Computed values

Compound & System & Theory & Remark & Result \\
\hline
amorphous HfO2 with 6.7 OH per nm² & reaction O-H* + PH3 → O-PH2* + H2, 1.19 nm² cell & optB88-vdW//r2SCAN+rVV10 & r2SCAN+rVV10 missed its lab check on barriers; a lower path may exist; one patch of a glass that a learned potential made & activation barrier (from the adsorbed state) 2.48 eV; transition-state energy (relative to the separated reactants) 1.87 eV \\
a-InGaZnO4 & O atom (neighbours Zn at 1.96 Å (which has 5 O), In at 2.04 Å (5 O), In at 2.13 Å (6 O)), defect-free cell from quench 1, reconstructed into a lower-energy geometry, 1 eV spectral smearing, energy scale anchored to the experimental peak of ZnO & LAK with a full core hole on r2SCAN geometries & such values missed their lab check; a learned potential made the glass & onset of the O K-edge absorption (where the cross-section reaches 0.25 Mb) 531.54 eV; centroid of the O K-edge absorption (over 528 to 548 eV) 538.18 eV; peak energy of the O K-edge absorption (1st of 2 peaks) 534.5 eV; peak energy of the O K-edge absorption (2nd of 2 peaks) 538.6 eV \\
amorphous In-Ga-Zn-O (In:Ga:Zn = 2:2:1) & O atom (bonded to 2 In and 2 Zn; 2.51 Å from the defect) at interstitial H (charge -1; as a hydroxyl; nearest metals Ga at 2.4 Å, In at 2.4 Å, Zn at 2.5 Å, Zn at 2.7 Å and In at 3.1 Å) & HSE06 on r2SCAN geometries & such values missed their lab check; a learned potential made the glass; metals trap two of the electrons, and in HSE06 such forms are almost never as stable as charge +1; includes a lasting rearrangement of the glass & quadrupole coupling C_Q of ¹⁷O 3.55 MHz \\
rutile GeO2 (110) surface after fluorination (5.6 × 10¹⁴ terminal and 5.6 × 10¹⁴ bridging F atoms/cm²) & surface O atom (bonded to 3 Ge; 3.1 Å below the surface's top heavy atom; one of 6 alike) & PBEsol ΔSCF on r2SCAN+rVV10 geometries & its lab check passed, but had no case like this & core-level O 1s binding energy (from the vacuum level, calibrated to one measured line) 539.60 eV; core-level O 1s binding-energy shift (relative to the substrate's own line) 0.41 eV \\
polar orthorhombic (Pca21) Hf0.5Zr0.5O2 with B on 6.25% of the cation sites and compensating vacancies on 1.56% of the O sites & stress-free, one quasi-random Hf15Zr15B2O63 cell, single domain, axis 1 the long one and 3 along the polarization as counted from fluorite & r2SCAN & not checked against measurements & piezoelectric constant e33 -1.16 C/m²; piezoelectric constant e31 -1.30 C/m²; piezoelectric constant e32 -1.21 C/m²; piezoelectric constant e15 -0.11 C/m²; piezoelectric constant e24 0.56 C/m² \\
H-covered Si(001)-2×1 & band of the bend of SiH bonded to Ge and two Si (2 modes per cell) at the reacting site after the step H* + H* → H2(g) (with one atom from each of two neighbouring top atoms that aren't dimerised (SiH-H and GeH-H); each site atom also has an outer H), 2.4 nm² cell & r2SCAN+rVV10 & not checked against measurements; this method's intensities are noisy on Si and Ge, and weak ones by twofold or more; the product may have lower forms & infrared intensity (per cell, field normal to the surface) 0.1 km/mol \\
clean Ir(111) surface after uptake of 11.8 Br atoms/nm² & A = 0.76 nm² per surface cell & r2SCAN+rVV10 & a rebuilt layer, which a real surface needn't reach & mean Bader charge (added Br bonded to 2 Ir) -0.22 e; mean Br-Ir bond length (added Br bonded to 2 Ir) 2.541 Å \\
H3PO4-assisted hydrolysis of the Si–N bond in the silicon oxynitride cluster model Si(NHSiH3)(OSiH3)(OH)-NHSiH3 in aqueous solution & associative pathway, 3 additional explicit waters, etchant concentration 1 mol/L & ωB97M-V/C-PCM//B3LYP-D4 & this method missed its lab check; ωB97M-V's Si-N barriers are far below those from measured etch rates & Gibbs energy barrier at 25 °C (largest rise from the reactants or any minimum reached first) 56.2 kJ/mol; log10 of the Eyring rate per bond in s⁻¹ (25 °C, 1 mol/L of etchant) 2.9 \\